1. Hf5NbRu6 in Immm: r2SCAN unscreened plasma energy of free electrons 4.10 eV, least unscreened plasma energy over polarisations 3.94 eV, lowest plasmon 12.81 eV, sunlight absorbed by an opaque piece 46 %, daylight through a 10 nm film 19 %, width of hyperbolic range 0.00 eV
2. ordered LaGe0.5Si1.5 in Pmm2: r2SCAN colour CIELAB (L*) 81, colour CIELAB (a*) -1, colour CIELAB (b*) 6, colour CIELAB (C*) 6
3. BiMnO3 in Cc: HSE06 sizes of the largest moments within atomic spheres (Mn) 3.41 μB; vs expt.: BiMnO3 (monoclinic perovskite, C2): ordered moment 3.2 μB (for Mn, 20 K, neutron powder diffraction)
4. HfCu6Si2 in P4/mmm: r2SCAN elastic constant (C11) 210 GPa, elastic constant (C12) 118 GPa, elastic constant (C13) 146 GPa, elastic constant (C33) 201 GPa, elastic constant (C44) 86.7 GPa, elastic constant (C66) 76.8 GPa
5. Rh2AuGe4 in R-3m: r2SCAN unscreened plasma energy of free electrons 5.85 eV, least unscreened plasma energy over polarisations 4.88 eV, lowest plasmon 17.60 eV, plasmonic quality −ε1/ε2 at 633 nm 0.18, sunlight absorbed by an opaque piece 37 %, daylight through a 10 nm film 27 %
6. K2ReCl6 in P4/mnc: r2SCAN+rVV10 electron mass (in the ab plane) 1.3 m_e
7. La2Au4Al3Sn in P-4m2: r2SCAN energy of formation -0.8 eV/atom
8. Co3Ni5 in Cmmm: r2SCAN bulk modulus 218 GPa
9. Y2ScSn2 in P4/mbm: r2SCAN bulk modulus 71 GPa
10. Sr2Pd in C2/m: r2SCAN+rVV10 theoretical band gap 0.0 eV
11. LaCeAl2O6 in P4/mmm: r2SCAN+U energy of formation -3.7 eV/atom
12. Hf2Rh3In in P4/mmm: r2SCAN states at the Fermi level 0.54 per eV per atom
13. LaV2Ge2 in I4/mmm: r2SCAN states at the Fermi level 0.60 per eV per atom
14. WMo3Te4S4 in P-6m2: r2SCAN+rVV10 shear modulus 33.4 GPa, Young's modulus 81.9 GPa, Poisson ratio 0.23, density 7.14 g/cm³, hydrostatic bulk modulus 38.7 GPa, universal anisotropy index 3.1
15. Zr2TiPd9 in P4/mmm: r2SCAN site moments (Ti) 0.36 μB
16. NaLiAs2S4 in P1: r2SCAN shifted to the HSE06 gap refractive index at 589 nm (at 42° from c) 2.62, refractive index at 589 nm (along b) 2.78, refractive index at 589 nm (at 14° from a) 3.10
17. Ti3Co4Sn in P4/mmm: r2SCAN elastic constant (C11) 302 GPa, elastic constant (C12) 83.4 GPa, elastic constant (C13) 115 GPa, elastic constant (C33) 258 GPa, elastic constant (C44) 105 GPa, elastic constant (C66) 83.7 GPa
18. C12H22Si2 in P2_1/c: r2SCAN+rVV10 distance to the next valence band 0.03 eV
19. SrCdGeSe4 in Ama2: r2SCAN+rVV10 nearest neighbours (Ge–Se) 2.33 Å, nearest neighbours (Cd–Se) 2.58 Å, nearest neighbours (Sr–Se) 3.16 Å
20. Cr3Pt in Pm-3n: r2SCAN states at the Fermi level per eV per atom of its element (Cr 3d) 0.61, states at the Fermi level per eV per atom of its element (Pt 5d) 0.23
21. Mg4Zn3Ga in R-3m: r2SCAN plasma frequency 8.52 eV, rms Fermi velocity 12.9 ×10⁵ m/s, resistivity times mean free path 8.98 ×10⁻¹⁶ Ω m², lowest plasma frequency 8.51 eV, highest plasma frequency 8.54 eV, resistivity times mean free path along best axis 8.97 ×10⁻¹⁶ Ω m²
22. Hf3Co2Cu in Cmmm: r2SCAN reflectance (450 nm) 44 %, reflectance (550 nm) 44 %, reflectance (633 nm) 46 %, reflectance (650 nm) 46 %
23. K2MnTe2 in Ibam: r2SCAN+rVV10 quadrupole coupling size (Mn) 6.22 MHz, highest NQR line (Mn) 1.80 MHz, field gradient Vzz (Te) -10.6 ×10²¹ V/m², field gradient's asymmetry (Te) 0.37
24. CaFe2Si4O12 in C2: r2SCAN+U bulk over shear modulus 1.76, longitudinal sound speed 7.75 km/s, transverse sound speed 4.41 km/s, mean sound speed 4.90 km/s, Debye temperature 649 K, minimum lattice thermal conductivity 1.8 W/(m K)
25. NaTl3Th2Se6 in C2/m: r2SCAN+rVV10 field gradient Vzz (Na) 0.57 ×10²¹ V/m², field gradient's asymmetry (Na) 0.01, quadrupole coupling size (Na) 1.44 MHz, highest NQR line (Na) 0.722 MHz, field gradient Vzz (Th) 10.7 ×10²¹ V/m², field gradient's asymmetry (Th) 0.41
26. KTmSe2 in R-3m: r2SCAN+rVV10 volume 28 Å³/atom
27. ZrTa2Co9 in R-3m: r2SCAN plasma frequency 2.66 eV, rms Fermi velocity 1.74 ×10⁵ m/s, resistivity times mean free path 14.1 ×10⁻¹⁶ Ω m², lowest plasma frequency 2.46 eV, highest plasma frequency 2.75 eV, resistivity times mean free path along best axis 13.2 ×10⁻¹⁶ Ω m²
28. RbMgNpTe3 in Cmcm: r2SCAN+rVV10 shifted to the HSE06 gap refractive index at long wavelengths 2.44, electronic permittivity 5.95, refractive index at 589 nm 2.80, birefringence at long wavelengths 0.278, birefringence at 589 nm 0.835, onset of direct absorption at 1 per μm 1.90 eV
29. Ag8TiS6 in Pna2_1: r2SCAN electron mass (along c) 0.27 m_e, electron mass (along b) 0.28 m_e, electron mass (along a) 0.32 m_e
30. CaBiInCl6 in P-31c: r2SCAN+rVV10 hole mass (in the ab plane) 1.7 m_e, hole mass (along c) 2.0 m_e
31. Pt5Cu in C2/m: r2SCAN volume 15 Å³/atom
32. Pt2BiTe in P-6m2: r2SCAN colour CIELAB (L*) 84, colour CIELAB (a*) 1, colour CIELAB (b*) 5, colour CIELAB (C*) 5